Simulation summary

Q: What does PET-MAD-S 1.6 (machine-learned potential) give for Sn on the In site in ZnIn2 (space group Fm-3m) (1 in 16)?
A: The substitution energy is 0.28 eV.

Task: estimate the vdW-DF result for MgNi3F8 (space group R-3m).
Answer: largest spin moment on one atom 1.685 μB

Task: estimate the r2SCAN meta-GGA result for ZrCoSi (space group P4/nmm).
Answer: density of states within about 0.2 eV of the Fermi level 0.731 states/eV per atom

Task: estimate the BEEF-vdW result for a Ge3SeTe2(11-20) slab (space group P3m1) (10.2 Å film).
Answer: ionization energy 5.07 eV

Task: estimate the DFT (PBEsol) result for Zr on the La site in LaPd7 (space group Fm-3m) (1 in 4).
Answer: substitution energy -0.56 eV

Q: What does BEEF-vdW give for Ba3Cr2S6 (space group R-3c) (remark: not the ground state)?
A: The largest spin moment on one atom is 2.969 μB.

Task: estimate the HSE06 hybrid DFT result for Ni3Ga2Al (space group P-3m1).
Answer: theoretical band gap 0.00 eV

Task: estimate the DFT (PBEsol) result for the (0001) surface of EuOF (space group R-3m) (12.8 Å film).
Answer: density of states within about 0.2 eV of the Fermi level 1.880 states/eV per atom, spin polarisation near the Fermi level 100 % and largest spin moment on one atom 6.061 μB

Q: What does DFT (PBEsol) give for Zn on the Ti site in A15 Ti3Ir (space group Pm-3n) (4.17% Zn)?
A: The density of states within about 0.4 eV of the Fermi level is 1.228 states/eV per atom.

Q: What does r2SCAN+D3(BJ) give for a two-dimensional crystal of NbMoSe2Te2 (space group Cm) (2 layers)?
A: The cleavage energy is 0.54 J/m2.

Q: What does DFT (PBEsol) give for Si5CGe4 (space group Cm)?
A: The lattice constant a is 19.66 Å, the lattice constant b is 3.728 Å and the lattice constant c is 5.305 Å.

Q: What does DFT (PBEsol) give for Ru4Ir5 (space group I4/mmm)?
A: The volume is 13.7 Å³/atom.

Q: What does DFT (PBEsol) give for a MnAl5(10-10) slab (space group P-62m) (16.2 Å film)?
A: The work function is 3.82 eV.

Task: estimate the DFT (PBEsol) result for ScBN2 (space group P3m1).
Answer: formation energy -0.80 eV/atom

Task: estimate the HISS result for the (001) surface of YPo (space group Fm-3m) (12.5 Å film).
Answer: work function 3.27 eV

Q: What does PBEsol+DMFT give for Nb2WS6 (space group C2/m)?
A: The largest lasting moment of a d shell in the paramagnet is 0.087 μB, the largest instantaneous moment of a d shell is 1.664 μB and the mass enhancement of the quasiparticles is 1.039.

Q: What does DFT (PBEsol) give for Zn substituting for Cu in MgNi2Cu3 (space group C2/m) (1 in 18)?
A: The substitution energy is -0.21 eV.

Task: estimate the DFT (PBEsol) result for LaCoBC (space group Cc).
Answer: formation energy -0.29 eV/atom

Task: estimate the HSE06 hybrid DFT result for a Mg2Rh(010) slab (space group Cmcm) (13.6 Å film).
Answer: density of states within about 0.2 eV of the Fermi level 0.237 states/eV per atom

Task: estimate the HSE06 hybrid DFT result for a neutral La self-interstitial in LaTa4O12 (space group Im-3m) (34-atom cell, from the pure elements) (remark: doubtful: it includes the strain energy of another functional's geometry).
Answer: formation energy -11.31 eV

Task: estimate the r2SCAN meta-GGA result for Ca3SeTe2 (space group P-3m1).
Answer: hole mass (harmonic mean over directions) 0.385 m_e

Q: What does HSE06 hybrid DFT give for Nb4W3 (space group Cm)?
A: The theoretical band gap is 0.00 eV.

Task: estimate the r2SCAN meta-GGA result for a two-dimensional crystal of ZrV2Te6 (space group C2/m) (2 layers).
Answer: work function 5.27 eV

Q: What does r2SCAN+D3(BJ) give for KIrS2 (space group R-3m)?
A: The hole mass (harmonic mean over directions) is 0.872 m_e.